Simulation summary

- Sn2Mo3O8 (tin molybdenum oxide) (space group R3m), temperature: 300: Boltzmann equation in PET-MAD, on a structure that the potential relaxed and DFT didn't direction-averaged lattice thermal conductivity at 300 K from the phonon BTE with a machine-learning interatomic potential 10.40 W/(m K), average lattice thermal conductivity without isotope scattering at 300 K from the Boltzmann transport equation with a machine-learned interatomic potential 10.72 W/(m K), mean ratio of phonon linewidth to phonon frequency at 300 K from the Boltzmann equation with MLIP force constants 1.3 %, relative weight of the Wigner coherence term in κ_lat at 300 K (BTE with an ML interatomic potential) 2 %, relative contribution of four-phonon processes to the scattering of heat-carrying modes at 300 K, from the Boltzmann transport equation with a machine-learned potential 5 %, phonon mean free path at 50% cumulative lattice thermal conductivity at 300 K (BTE, machine-learning potential) 102.4 nm